Calculated properties

Calculations on Ge2SnSiO8 in Pmmm (+1% uniaxial strain along [001]) with MACE-MPA-0 (machine-learned potential) yield an energy difference ΔE with respect to the unstrained lattice of 1.128 meV atom⁻¹ and a uniaxial stress (tension positive) of 3.552 GPa.
With SevenNet-l3i5 (machine-learned potential), we obtain for a freestanding sheet of MoNbS4 (+1% equibiaxial in-plane strain) an energy difference ΔE with respect to the unstrained lattice of 2.690 meV atom⁻¹ and a mean in-plane 2D stress (positive = tensile) of 1.377 N/m.
Calculations on Ge2V in P6_222 (-1% biaxial strain parallel to (0001)) with r²SCAN yield an energy difference ΔE with respect to the unstrained lattice of 3.288 meV atom⁻¹ and a mean in-plane stress σ∥ (positive = tensile) of -3.449 GPa.
Calculations on ordered Cu5Al0.5In0.5 in P-62m (-2% biaxial strain parallel to (0001)) with PET-OMat-S (machine-learned potential) yield an energy difference ΔE with respect to the unstrained lattice of 8.037 meV atom⁻¹ and a mean in-plane stress σ∥ (positive = tensile) of -5.305 GPa.